Calculated properties

polar orthorhombic HfO<sub>2</sub> (space group 29) with a cation-site Ti fraction of 12.5%, clamped to the polar phase's (001) plane at 0% biaxial strain, in its own lowest orientation, one quasi-random Hf28Ti4O64 cell by HSE06 on r2SCAN+rVV10 geometries (remark: not checked against measurements) => ΔE relative to the polar Pca2_1 film 0.0 meV per formula unit